Simulation summary

Calculations on a (001) slab of orthorhombic Na₃Ca₂BiO₆ (space group Fddd) (Na-terminated, with CaO₂ beneath) with r2SCAN yield an E − E_VBM of occupied surface states of 0.27 eV and a tensile surface stress τ averaged over in-plane directions of 0.3 N/m.